Simulation summary

Crystal  System  Theory  Remark  Result
diamond-cubic germanium  rhodium on a lattice site  DD-RSH-CAM  -  distance from the Rh atom to its nearest neighbour, Ge (charge +1) 2.39 Å; displacement of the Rh atom from the lattice site (charge +1) 0.10 Å; distance from the Rh atom to its nearest neighbour, Ge (charge 0) 2.36 Å; displacement of the Rh atom from the lattice site (charge 0) 0.05 Å; distance from the Rh atom to its nearest neighbour, Ge (charge -1) 2.31 Å; displacement of the Rh atom from the lattice site (charge -1) 0.31 Å
gas-phase reaction Rh(MeCp)(C4H6) → Rh(C4H6) + MeCp  C4H6: butadiene  CCSD(T)//PBE0-D3(BJ)  not checked against measurements  bond dissociation enthalpy at 298 K 458.0 kJ/mol
gas-phase reaction Ta(NtBu)(NMe2)3 + H2O → Ta(NtBu)(NMe2)2(OH) + HNMe2  -  transition-state theory on CCSD(T)//PBE0-D3(BJ)  not checked against measurements; the reactants first form a complex; the barrier from the reactants' complex may be much higher  log10 of the rate per molecule in s⁻¹ under 100 Pa of the co-reactant (200 °C) 3.0; log10 of the rate per molecule in s⁻¹ under 100 Pa of the co-reactant (300 °C) 2.8; log10 of the rate per molecule in s⁻¹ under 100 Pa of the co-reactant (400 °C) 2.8
aqueous [Ce(HO$_2$)$_2$(H$_2$O)$_5$]⁺ ion  distorted tricapped trigonal prismatic, doublet, ligand bound by 2 O and 2 OH, protonated at coordinated O ×2; ligand, in any protonation state: peroxide  ωB97M-V/SMD//B3LYP-D4 with no outer waters  -  intrinsic atomic orbital charge on Ce 1.33 e; mean intrinsic atomic orbital charge per HO2 ligand -0.53 e; mean intrinsic atomic orbital charge per water ligand 0.15 e; intrinsic atomic orbital charge on the most positive H 0.428 e; spin population on Ce 1.01